Within optB88-vdW//rev-vdW-DF2, the step CH3OH* → CH2OH* + H* on DMPD-precovered Ru(10-15) (1.2 DMPD/nm²) (1.69 nm² cell, dmpd: 2,4-dimethylpentadienyl) (remark: the same calculation in rev-vdW-DF2 missed its lab check on clean surfaces' barriers; any barrier to entering the layer is left out) is found to have an apparent activation energy relative to the gas-phase reactant of -0.42 eV. An O atom (neighbours Zn at 1.94 Å (which has 4 O), Ga at 1.99 Å (4 O), Zn at 2.09 Å (4 O), In at 2.16 Å (5 O); 2.35 Å from the defect) at an O vacancy holding one H (charge +1; as H on metal; the missing O was bonded to 2 Ga and 2 Zn; nearest metals Ga at 1.8 Å, Ga at 1.9 Å, Zn at 2.5 Å, Zn at 2.7 Å and Zn at 3.3 Å) in amorphous multicomponent oxide with In, Ga and Zn cations in a mole ratio of 1:1:4 was studied in HSE06 ΔSCF on r2SCAN geometries (remark: not checked against measurements; a learned potential made the glass; includes a lasting rearrangement of the glass; without the cell's charged background, about 0.2 eV higher per unit of positive charge), where its ΔE_B(O 1s) with respect to the pristine-film O average equals 0.45 eV. Se on O's site in HfZrO4 [P21] (an ordered alloy, on the 2a site with 2 Zr + 1 Hf + 1 O neighbours at a mean 2.21 Å) was studied in G₀W₀@r2SCAN + r2SCAN relaxation energies (remark: an unsure finite-size correction; the host's gap may be too narrow; not converged with the cell's size; not checked against measurements), where its trap level E_t − E_v (4+/2+) equals 1.22 eV. gaseous TaCl (name: tantalum monochloride) was studied in binary-encounter-Bethe (BEB) theory on G0W0 levels//ωB97X-D3(BJ) (remark: not checked against measurements; a ground state's spin is unsure), where its electron-impact TICS at 8 eV equals 0.259 Å², its electron-impact TICS at 10 eV equals 1.41 Å², its electron-impact TICS at 12 eV equals 2.46 Å², its electron-impact TICS at 15 eV equals 4.25 Å², its electron-impact TICS at 20 eV equals 6.65 Å² and its electron-impact TICS at 30 eV equals 9.11 Å². Within r2SCAN+rVV10, the reaction P-O + H2S → P-SH + H-O of one molecule with one P-O bond in borophosphosilicate glass with three B and two P to 14 Si (modelled as Si28B6P4O75) (at one 1.58 Å bond picked for a low transition state, with the attacked P bonded to 4 O, and the leaving O to 1 P and 1 Si at an angle of 131° to the bond) (remark: the glass is a bond-switching model; the highest of 2 saddles; a higher saddle may lie on the way) is found to have a theoretical electronic gap of the cell at k = 0 in the transition state (TS) of 5.08 eV. the aqueous oxidation of the Si-Si bond of SiF3-SiF3 (a cluster model of silicon) by HO2⁻ (3 further explicit waters, etchant at 1 mol/L, multistep oxidation) was studied in ωB97M-V/C-PCM//B3LYP-D4 (remark: this method missed its lab check), where its ΔG of the reactant complex vs. separated reactants (25 °C) equals 28.3 kJ mol⁻¹, its G_rel of the 1st TS (forming Si–O bond, 25 °C, zero at separated reactants) equals 24.7 kJ mol⁻¹, its Gibbs free energy of the first intermediate (adduct) relative to the separated reactants at 25 °C equals -117.2 kJ mol⁻¹, its Gibbs energy of the Si–O bond-forming transition state (TS2) at 25 °C measured from the reactants at infinite separation equals -104.8 kJ mol⁻¹, its free energy of intermediate 2 (an adduct) with respect to the isolated reactants at 25 °C equals -109.2 kJ mol⁻¹ and its Gibbs energy of the third transition state relative to the separated reactants (Si-O forms, Si-Si breaks, O-O breaks and 3 H transfers, 25 °C) equals -82.8 kJ/mol. the dication [Bi(HSO4)(H2O)7]²⁺ in water (dodecahedral, singlet, ligand bound by 1 sulfuryl O, protonated at sulfuryl O; ligand, in any protonation state: sulfate) was studied in ωB97M-V/SMD//B3LYP-D4 with no outer waters, where its Wiberg bond order between Bi and the ligand's sulfuryl O equals 0.25, its smallest Bi–O(water) Wiberg bond index (WBI) equals 0.17 and its maximum Bi–OH₂ Wiberg bond index equals 0.27. Within DFT (PBEsol), perovskite BaZrO3 with 1 Zn for Zr and 2 La for Ba in 8 formula units (lowest arrangement found, stress-free, space group P1, pseudocubic axes a ≤ b ≤ c) (remark: not checked against measurements) is found to have a lattice parameter a of 4.129 Å, a lattice parameter b of 4.144 Å, a c of 4.148 Å, a unit-cell volume per formula unit (V/Z) of 70.98 Å³, an average inter-octahedral bond angle at the shared anions of 161.8 degrees and a maximum deviation of the cell angles from 90° of 0.1 degrees. A substitutional C impurity at the N site neighboring a N vacancy defect in zinc-blende BN (defect charge +1, Cs point symmetry) was studied in RPBE at r2SCAN's lattice, where its defect bond length d_C-B (shortest) equals 1.493 Å. Within DFT (r2SCAN), a substitutional Re impurity at the Ti site in tetragonal SrTiO3 [#140] (total magnetic moment 0 μB for q = +3 and 1 μB for q = +2) (remark: the carrier changes its orbital on the way; depends on the cell's size; may include a distortion of the host itself; from an extrapolated curve; such barriers missed their lab check, and real ones can be far lower) is found to have a height of the crossing point above the initial-state minimum in the configuration coordinate diagram, electron capture at q = +3 of 0.00 eV. Within HSE06 on r2SCAN geometries, an O atom (bonded to 3 In; 2.93 Å from the defect) at an O vacancy with one H 4.0 Å away (charge -1; as H on metal; the missing O was bonded to 1 In, 1 Ga and 1 Zn; the metals nearest to the vacant site are Ga at 1.4 Å, In at 1.7 Å, Zn at 2.2 Å, Zn at 3.3 Å and In at 3.5 Å) in amorphous InGaZnO4 (remark: such values missed their lab check; a learned potential made the glass; metals trap two of the electrons, and in HSE06 such forms are almost never as stable as charge +1) is found to have a ¹⁷O C_Q of 6.89 MHz. An O atom (bonded to 1 In, 2 Ga and 1 Zn; 2.60 Å from the defect) at an O vacancy (charge 0; the missing O was bonded to 3 Ga and 1 Zn; nearest metals Ga at 1.4 Å, Ga at 1.8 Å, Ga at 2.4 Å, Zn at 2.5 Å and Ga at 3.7 Å) in amorphous In-Ga-Zn oxide (In:Ga:Zn = 1:4:1) was studied in DFT (r2SCAN) (remark: such values missed their lab check; a learned potential made the glass), where its ¹⁷O C_Q equals 2.50 MHz and its asymmetry parameter η of the electric field gradient tensor equals 0.79. Within RPBE on r2SCAN geometries, Nb hopping between interstitial positions in Ta5N6 [#193] (remark: not checked against measurements; may be a little too low, as the path may rely on the cell's periodic images) is found to have a migration energy in the (001) plane of 3.95 eV, an upper limit on the migration energy for diffusion in all three dimensions of 6.17 eV and a transition-state solution energy of Nb, highest saddle, vs. elemental bulk Nb of 5.62 eV. Within RPBE//rev-vdW-DF2, the reaction Sc(MeCp)3* → Sc(MeCp)2* + (MeCp)* on Al/Sc-terminated Al3Sc(111) precovered with 15.3 Al per nm² (slab area 2.03 × 10⁻¹⁴ cm² per cell) (remark: the surface itself rearranges; the barrier may be too high, as the path starts above the reactants' lowest state; only an estimate, as no saddle converged) is found to have a forward activation barrier from the adsorbed reactant of 1.52 eV. A Zn atom (in C2H5Zn; bonded to C, and to 2 C and 2 Si of the surface) of reacted ZnEt2 (split into C2H5Zn (on C and Si) and C2H5 (on Si)) on bare 4H-SiC(11-20) (coverage 0.93 per nm²) was studied in r2SCAN ΔSCF on r2SCAN+rVV10 geometries (remark: not checked against measurements; other products may be lower), where its Zn 2p3/2 core-level binding-energy shift relative to Zn with 2 C neighbours in gaseous DEZ equals -0.74 eV, its initial-state part of the Zn 2p3/2 shift (relative to Zn bonded to 2 C in gaseous ZnEt2) equals 1.34 eV and its final-state (screening) part of the Zn 2p3/2 shift (relative to Zn bonded to 2 C in gaseous ZnEt2) equals -2.08 eV. Within rev-vdW-DF2 on r2SCAN+rVV10 geometries, the reaction Si-H + NH3 → Si-NH2 + H2 of one molecule with one Si-H bond in hydrogenated amorphous Si network (H12Si108) in which 10% of the atoms are H (mean value for 3 representative bonds) (remark: barely checked against measurements; a learned potential made the glass; probably about 0.2 eV too low, to judge by coupled cluster on molecules; counts from a state in which the molecule or bond has already parted; at some sites the molecule is no longer intact at the start; at some sites it includes the molecule's move from another atom, where it may react more easily) is found to have an activation barrier ΔE‡ referenced to the molecule's most stable precursor state at the bond of 0.75 eV.